Simulation summary

formula	space group	system	theory	remark	result
MnTiF6	P-1	-3% equibiaxial strain in (010)	HSE12s	-	net magnetic moment μ 0.0 Bohr magnetons per atom
Hf2WV2Se10	P-3m1	-	HISS	-	net magnetic moment μ 0.2 Bohr magnetons per atom
BaPtAl2	Cmcm	-	PET-OMat-S (machine-learned potential)	-	GH 27.18 GPa; polycrystalline Young's modulus (Hill) 70.08 GPa; Poisson's ratio (Hill) 0.289; aggregate compressional wave velocity VP 3.750 km/s; transverse sound velocity vt of the polycrystalline aggregate 2.043 km/s; θD from the mean sound velocity 233.2 K
MnCu4Al5	P4/mmm	keeping the MnCu4Zn5 lattice	DFT (PBEsol)	-	calculated VBM–CBM gap 0.0 eV
Be2Si2NAs3	C2	-	DD-r2SCANH	-	photon energy at which the absorption coefficient reaches 10 μm⁻¹ 2.889 eV; optical reflectivity at a wavelength of 589 nm 29.46 %; n(589 nm) 3.374; extinction coefficient κ (λ = 589 nm) 0.039; n(193 nm) 2.421; extinction coefficient κ (λ = 193 nm) 2.737
MoIr2Co	Ama2	-	PET-OMat-S (machine-learned potential)	-	formation enthalpy -0.3 eV atom⁻¹
ordered Zr2In0.5Ga0.5C	R-3m	-	PET-MAD-S 1.6 (machine-learned potential)	-	GH 72.53 GPa; polycrystalline Young's modulus (Hill) 179.7 GPa; elastic modulus C11 247.9 GPa; elastic modulus C12 54.03 GPa; elastic modulus C13 51.34 GPa; elastic modulus C33 223.6 GPa
ZnMoSe4	P2/c	-	AM05	-	formation enthalpy -0.2 eV atom⁻¹
2H-TaS2	P63/mmc	-	DFT-LDA	doubtful: it includes the strain energy of another functional's geometry	relative energy vs. the P-6m2 polymorph 3.80 meV atom⁻¹
La2OsRhSi4	Amm2	+2% uniaxial strain along [100]	PET-OMAD-S (machine-learned potential)	-	V/N 19 Å³ per atom
ordered Ge2.5Si2.5C	Cm	+2.4% uniaxial strain parallel to [010]	r2SCAN meta-GGA	-	D(E) averaged from about 0.4 eV below to about 0.4 eV above EF 0.102 states/eV per atom; strain energy 4.621 meV atom⁻¹; applied uniaxial stress (σ > 0 for tension) 3.576 GPa
ZnCN2	R-3m	-	PET-OMAD-S (machine-learned potential)	-	lowest zone-center optical phonon frequency (negative if imaginary) 176.9 1/cm
HfPdNiGa	F-43m	-	r2SCAN meta-GGA	-	D(E) averaged from about 0.2 eV below to about 0.2 eV above EF 0.605 states/eV per atom; Fermi-surface average of vF 4.174 10⁵ m/s
Rh5Pt3	I-4m2	-	MACE-MPA-0 (machine-learned potential)	without LO-TO splitting	highest Γ-point phonon frequency 201 1/cm
Sr5CaO6	C2/m	-1% equibiaxial strain in (010)	DFT (PBEsol)	-	V/N 16 Å³ per atom
Ca2PdH4	I4/mmm	-	SOGGA11	-	directionally averaged hole effective mass (harmonic mean) 0.960 m0; GH 29.49 GPa; polycrystalline Young's modulus (Hill) 71.35 GPa; elastic modulus C11 86.75 GPa; elastic modulus C12 12.21 GPa
Au6Mn5	Immm	-	r2SCAN meta-GGA	not the ground state	formation enthalpy -0.3 eV atom⁻¹
Y3Ni3Zn2N2	R-3m	-	r2SCAN meta-GGA	-	mass density 6.350 g/cm3; ⟨dNN⟩ 2.149 angstrom; lattice constant a 6.517 angstrom; c-axis length 25.66 angstrom; average nearest-neighbor distance at the 2-coordinate Ni site 2.039 angstrom
CH3SiNO	Pnma	+2% biaxial (001) strain at constant perpendicular cell length	rVV10	-	strain energy 0.648 meV atom⁻¹; direction-averaged in-plane stress σip (positive for tension) 0.414 GPa
cubic RbMnCl3	-	-	revTPSS	doubtful	effective mass of electrons 3.47 m0
Ti2Si2O7	C2/m	-	DFT (PBEsol)	-	V/N 11 Å³ per atom
NaAlSe2	I-42d	-	DFT (PBEsol)	-	calculated Eg (direct) 2.525 eV
Ni3PdSn3	Cm	-	RPA@r2SCAN	doubtful: it includes the strain energy of another functional's geometry	formation enthalpy -0.2 eV atom⁻¹
Li2SnGeS4	Cm	-	r2SCAN meta-GGA	-	V/N 22 Å³ per atom